Calculated properties

## monoclinic ZrO2 (P21/c), Si on Zr's site next to Sr on Zr's site, charge -1, spin 1/2, about C1 symmetry, nucleus: Zr with 7 O at 2.08 to 2.27 Å, 2.27 Å from the atom with the most spin
r²SCAN on HSE06 geometries results
remark: this charge is never the stable one; the isotropic part lacks core polarization; in a test radical the isotropic part was over 25% off the all-electron value
anisotropic component (A∥ − A_iso)/2 of the ⁹¹Zr hyperfine tensor: -0.38 MHz

## ordered Hf0.5Zr0.5O2 (Pc), Rh dopant on a Hf site, polar orthorhombic phase, Hf and Zr in alternate (001) planes, charge 0, spin 1/2, about C1 symmetry, nucleus: Zr with 7 O at 2.06 to 2.29 Å, 3.62 Å from the atom with the most spin
DD-PBE0 on HSE06 geometries results
remark: hardly checked against measurements for such a metal; the isotropic part lacks core polarization
anisotropic component (A∥ − A_iso)/2 of the ⁹¹Zr hyperfine tensor: -2.47 MHz